Crystal; Space group; Theory; 4p-projected electron count per Rb site in the occupied bands; Occupied Rb 4p band center relative to the valence band maximum [eV]; 6d-projected electron count per Np site in the occupied bands; 5f-projected electron count per Np site in the occupied bands; Occupied Np 5f band center relative to the valence band maximum [eV]; 3p-projected electron count per S site in the occupied bands
Rb₃LiNp₂S₆; C2/m, monoclinic; r2SCAN+rVV10; 6.0; -10.64; 2.3; 3.9; -0.69; 4.8